Simulation summary

La2FeCoSi2 (P-4m2) (-2.25% biaxial strain in the (001) plane) was studied in LAK, where its calculated E_gap equals 0.00 eV.
Li2LaBiS4 (C2/m) was studied in PET-MAD-S 1.6+D3(BJ) (machine-learned potential), where its lowest q = 0 optical phonon frequency ν_opt (minus sign if imaginary) equals 47.46 cm-1.